Simulation summary

DFT (r2SCAN) gives La1 Mg1 O6 Sr1 Ta1 (Pc) an elastic constant (C46) of 1.9 GPa. r²SCAN+rVV10 and r²SCAN predicts that Ag3 S4 V1 (P-43m) has an elastic constant (C11) of 52.9 GPa, an elastic constant (C12) of 14.2 GPa and an elastic constant (C44) of 5.0 GPa. DFT (r2SCAN) gives Y3ScO6 (Cmc21) an electronic permittivity of 4.04, an ionic permittivity of 11.9, a refractive index of 2.01, a birefringence of 0.056, a reflectance below the gap of 0.112 and an electronic polarisability of 16.2 Å³ per formula unit. PBEsol+U predicts that Ge1 Ni2 O4 (Fd-3m) (remark: without LO-TO splitting) has a top optical phonon of 735 cm-1. DFT (r2SCAN) predicts that Mo1 P2 (Cmc2_1) has a mean phonon frequency (Mo) of 233 cm-1 and a mean phonon frequency (P) of 337 cm-1. r²SCAN with spin–orbit coupling gives p-type conduction in As1 P1 Si1 Zn1 (I2_12_12_1) a Seebeck coefficient at 900 K (doping 1e+18 per cm³) of 678 μV/K, a Seebeck coefficient at 900 K (doping 1e+19 per cm³) of 481 μV/K, a Seebeck coefficient at 900 K (doping 1e+20 per cm³) of 291 μV/K and a Seebeck coefficient at 900 K (doping 1e+21 per cm³) of 133 μV/K. r²SCAN+U predicts that Cr1 Mn2 O4 (C2/c) (at 600 K) has a frequency below which heat is carried (50%) of 77 cm-1 and a frequency below which heat is carried (90%) of 227 cm-1. DFT (r2SCAN) gives the Mg 2p core level of B7 Mg1 (Imma) (reference: magnesium, in space group 194) a binding energy from the valence band top of 49.85 eV, a binding energy shift of 0.35 eV, an initial state part of the shift of -0.76 eV and a screening part of the shift of 1.11 eV. PBEsol with spin–orbit coupling predicts that ordered ZrSb0.5P0.5 (P6_3/mmc) has a resistivity at 300 K (a) of 29 μΩ cm and a resistivity at 300 K (c) of 34 μΩ cm. DFT (r2SCAN) predicts that In4 N12 P6 S1 (Cm) (remark: signs depend on the cell's orientation) has a piezoelectric strain coefficient (d11) of -14.4 pC/N, a piezoelectric strain coefficient (d12) of -0.9 pC/N, a piezoelectric strain coefficient (d13) of -1.4 pC/N, a piezoelectric strain coefficient (d15) of -3.3 pC/N, a piezoelectric strain coefficient (d24) of -10.5 pC/N and a piezoelectric strain coefficient (d26) of -5.6 pC/N. DFT (r2SCAN) gives In1 La1 Pd2 (P6_3/mmc) a plasma energy (a) of 5.3 eV and a plasma energy (c) of 3.5 eV. DFT (r2SCAN) gives wadeite (K2ZrSi3O9) a static permittivity of 9.0. DFT (r2SCAN) predicts that Y3RuO7 (C2221) (at 300 K) has a median free path (heat carriers) of 11 nm, a median speed (heat carriers) of 3.5 km/s and a median lifetime (heat carriers) of 3.2 ps. DFT (r2SCAN) predicts that Ga1 O6 Sm3 (Cmc2_1) (remark: signs depend on the cell's orientation) has a piezoelectric stress coefficient (e15) of 0.31 C/m², a piezoelectric stress coefficient (e24) of 0.14 C/m², a piezoelectric stress coefficient (e31) of -0.05 C/m², a piezoelectric stress coefficient (e32) of -0.21 C/m² and a piezoelectric stress coefficient (e33) of 0.13 C/m². HSE06 with spin–orbit coupling gives p-type conduction in Al2 S1 Se3 Zn1 (P1) a Seebeck coefficient at 900 K (doping 1e+18 per cm³) of 784 μV/K, a Seebeck coefficient at 900 K (doping 1e+19 per cm³) of 586 μV/K, a Seebeck coefficient at 900 K (doping 1e+20 per cm³) of 389 μV/K and a Seebeck coefficient at 900 K (doping 1e+21 per cm³) of 196 μV/K. DFT (r2SCAN) gives Mg2NbN3 (C2/c) an energy of formation of -1.24 eV/atom. DFT (r2SCAN) predicts that Ca1 Cu1 O6 Se2 (C2/c) (at 600 K) has a frequency below which heat is carried (50%) of 59 cm-1 and a frequency below which heat is carried (90%) of 210 cm-1. DFT (r2SCAN) predicts that Ge4Se3S (P-1) has a mean electronic permittivity of 12.30, a mean static permittivity of 18.9, a mean polar phonon of 28 meV and a mean phonon of 18 meV. r²SCAN with spin–orbit coupling gives ordered PtTe0.5Se1.5 (C2/m) (remark: The undoped crystal's own electrons and holes change the coefficient by 10 μV/K or more up to 10²⁰ per cm³ at 300 K, up to 10²⁰ at 600 K and up to 10²¹ at 900 K, and the second set's often at heavier doping and lower temperature too. Those values, of which some even have their sign reversed, hang on the gap, and on giving electrons and holes the same relaxation time. r2SCAN usually makes a gap too narrow. HSE06 gives these bands a gap of 0.30 eV) a undoped Seebeck coefficient with scattering by density of states (300 K) of -155 μV/K, a undoped Seebeck coefficient with scattering by density of states (600 K) of -98 μV/K and a undoped Seebeck coefficient with scattering by density of states (900 K) of -75 μV/K. DFT (r2SCAN) gives As1 O4 Rh1 (I4_1md) a highest polar longitudinal frequency of 849 cm-1. r²SCAN+U gives Ge1 O7 Ti3 (P2_1/m) (remark: has imaginary modes; without LO-TO splitting) a top optical phonon of 860 cm-1. HSE06 with spin–orbit coupling predicts that conduction-band electrons in In2 Mg3 S6 (R3) has a Seebeck coefficient at 600 K (doping 1e+18 per cm³) of -422 μV/K, a Seebeck coefficient at 600 K (doping 1e+19 per cm³) of -230 μV/K and a Seebeck coefficient at 600 K (doping 1e+20 per cm³) of -81 μV/K. DFT (r2SCAN) gives Y2CuAuO4 (P-6m2) (remark: signs depend on the cell's orientation) a second-harmonic coefficient (d22) of 1.16 pm/V. DFT (r2SCAN) gives F1 Mg1 Sb1 Sr1 (P4/nmm) (at 600 K) a frequency below which heat is carried (50%) of 53 cm-1 and a frequency below which heat is carried (90%) of 220 cm-1.